Computed values

## gas-phase formation of TaH3(CH3O)2 and CH3OH from TaH2(CH3O)3 and H2 by protonolysis
ωB97X-D3(BJ) results
r(Ta–O) of the reacting bond in the first reactant: 1.88 Å
MBO of the reacting Ta–O bond in reactant 1: 1.15
Ta partial charge in the first reactant (Hirshfeld scheme): 0.70 e
interatomic distance of the second reactant's H–H bond involved in the reaction: 0.76 Å
Mayer bond order of the reactive hydrogen–hydrogen bond in reactant 2: 1.00

## second transition state in the aqueous cleavage of the Ta-O bond of TaO(OH)2-OTaO(OH)2 (a cluster model of Ta2O5) by two HF, 3 further explicit waters, etchant at 1 mol/L, its parts already together, a path on which the metal first binds the new group; at this point: Ta-F forms and H transfer
B3LYP-D4/C-PCM results
Ta(central)–O(leaving) bond length: 1.907 Å
absolute value of the imaginary frequency: 84 cm⁻¹
forming Ta–F bond distance: 3.364 Å
∠(forming bond, bond to LG): 69 degrees

## exchange reaction TaH2(CH3O)3(g) + SiH4(g) → TaH3(CH3O)2(g) + SiH3OCH3(g)
ωB97X-D3(BJ) results
r(Ta–O) of the reacting bond in the first reactant: 1.88 Å
MBO of the reacting Ta–O bond in reactant 1: 1.15
Ta partial charge in the first reactant (Hirshfeld scheme): 0.70 e
r(Si-H) for the reacting bond of reactant 2: 1.48 Å
MBO of the reacting Si–H bond in reactant 2: 0.96
Hirshfeld charge on Si in the second reactant: 0.29 e

## transition state of neutral hydrolysis of the Ta-O bond in TaO(OH)2-OTaO(OH)2 (Ta2O5 cluster) in aqueous solution, 2 further explicit waters, in pure water, hydrolysis; at this point: Ta-O breaks
B3LYP-D4/C-PCM results
Ta(central)–O(leaving) bond length: 3.066 Å
absolute value of the imaginary frequency: 74 cm⁻¹